First-principles data

Task: estimate the r2SCAN meta-GGA result for a neutral cobalt vacancy in orthorhombic Co2InSm [Pmma, orthorhombic] (Wyckoff 2e, x = 0.25, y = 0, z = 0.92, cobalt-rich growth conditions).
Answer: defect formation energy 1.02 eV

Q: What does r2SCAN meta-GGA give for a neutral oxygen vacancy in monoclinic O21P6Ta2Zn [P21/c, monoclinic] (Wyckoff 4e, x = 0.14, y = 0.5, z = 0.4, oxygen-rich growth conditions)?
A: The defect formation energy is 3.78 eV.

Q: What does r2SCAN meta-GGA give for a neutral phosphorus vacancy in monoclinic CrP4 (chromium tetraphosphide) [C2/c, monoclinic] (8f site at (0.23, 0.27, 0.81), P-rich conditions)?
A: The defect formation energy is 1.90 eV.

Q: What does r2SCAN meta-GGA give for a neutral strontium vacancy in orthorhombic ordered Ba0.25Sr0.75O [Cmmm, orthorhombic] (4f site (0.25, 0.25, 0.5), under Sr-rich conditions)?
A: The defect formation energy is 7.44 eV.

Q: What does r2SCAN meta-GGA give for a neutral Zn vacancy in Zn9Ga2Al [P4/mmm] (site 2e at 0 0.5 0.5, Zn-rich)?
A: The defect formation energy is 0.17 eV.

Task: estimate the r2SCAN meta-GGA result for a neutral nitrogen vacancy in cubic Co4N (tetracobalt nitride) [Pm-3m, cubic] (N-rich limit).
Answer: defect formation energy -0.05 eV

Task: estimate the r2SCAN meta-GGA result for a neutral lanthanum vacancy in hexagonal La7Pd3 [P63mc, hexagonal] (6c site (0.46, 0.54, 0.52), under La-rich conditions).
Answer: defect formation energy 1.65 eV

Task: estimate the r2SCAN meta-GGA result for a neutral nitrogen vacancy in wurtsalt N2ZnZr (Wyckoff position 1c at (2/3, 1/3, 0.19), N-rich limit).
Answer: defect formation energy 3.27 eV

Task: estimate the r2SCAN meta-GGA result for a neutral nickel vacancy in triclinic Ni7PdSi8 [P-1, triclinic] (Wyckoff 2i, x = 0.47, y = 0.16, z = 0.62, nickel-rich growth).
Answer: defect formation energy 2.01 eV

Task: estimate the r2SCAN+rVV10 result for a neutral iodine vacancy in rhombohedral FeI12Tb7 [R-3, rhombohedral] (18f site at (0.02, 0.59, 0.16), I-rich conditions).
Answer: defect formation energy 3.34 eV

Q: What does r2SCAN+rVV10 give for a neutral sulfur vacancy in monoclinic MnS4Sb2 [C2/m, monoclinic] (Wyckoff 4i, x = 0.01, y = 0, z = 0.17, sulfur-rich growth)?
A: The defect formation energy is 2.01 eV.

Task: estimate the r2SCAN+rVV10 result for a neutral tellurium vacancy in monoclinic FInO3Te [P21/c, monoclinic] (Te-rich limit).
Answer: defect formation energy 6.96 eV